Computed values

Q: What does PBE+D3(BJ) give for hexagonal WMoS4 (P-6m2)?
A: The lattice constant a is 3.152 Å, the lattice constant c is 12.12 Å, the density is 6.501 g/cm³ and the mean distance to the nearest neighbour is 2.404 Å.

Q: What does RPBE+U give for YCrO3 (Pnma) (remark: not the ground state)?
A: The net moment is 0.60 μB per atom.

Q: What does DFT-PBEsol give for orthorhombic PdNiSi2 (Pmc21) (-1.6% uniaxial strain parallel to [100])?
A: The density of states within about 0.2 eV of the Fermi level is 0.283 states/eV per atom and the uniaxial stress, positive in tension is -1.483 GPa.

Task: estimate the MACE-MPA-0 (machine-learned potential) result for trigonal Mg2SnSe2Te (P3m1) (at 1.5 gigapascals).
Answer: volume 24.3 Å³ per atom

Q: What does PBE+D3 give for 2H-CuInO2 (P63/mmc)?
A: The calculated band gap is 0.19 eV.

Task: estimate the rev-vdW-DF2 result for trigonal ZnPbSSe (P3m1).
Answer: volume 28.4 Å³ per atom

Q: What does DFT-PBEsol give for monoclinic ZrMo2Cr (P2/m)?
A: The density is 8.947 g/cm³, the mean distance to the nearest neighbour is 2.655 Å, the lattice constant a is 2.811 Å, the lattice constant b is 4.342 Å, the lattice constant c is 5.174 Å and the β of the conventional cell is 99.99 °.

Q: What does DFT-PBE give for hexagonal HfZrN2 (P-6m2) (+3.6% uniaxial strain parallel to [0001])?
A: The volume is 12.2 Å³ per atom.

Q: What does GW (G0W0 from PBEsol) give for rhombohedral LaYAl2O6 (R32)?
A: The calculated band gap is 6.91 eV.

Task: estimate the revPBE result for orthorhombic BaCaTi2O6 (Cmcm).
Answer: volume 12.6 Å³ per atom

Task: estimate the DFT-PBE result for orthorhombic Na2O (Pnma).
Answer: calculated band gap 1.78 eV

Task: estimate the WC result for Nb3TaCo12 (P4/mmm).
Answer: calculated band gap 0.00 eV